DFT results

## tetragonal Pd₄Au₃In (I4/mmm)
PBEsol + SOC results
plasma energy: 4.0 eV
root mean square Fermi speed: 0.72 ×10⁶ m/s
coupling weighted logarithmic mean phonon energy: 11 meV
coupling weighted root mean square phonon energy: 14 meV
lambda times mean square phonon energy: 14 meV²
phonon energy below which half of lambda lies: 12 meV

## TaMoC (P4/nmm)
r2SCAN results
plasma energy: 6.0 eV
root mean square Fermi speed: 0.54 ×10⁶ m/s
coupling weighted logarithmic mean phonon energy: 19 meV
coupling weighted root mean square phonon energy: 32 meV
lambda times mean square phonon energy: 1200 meV²
phonon energy below which half of lambda lies: 16 meV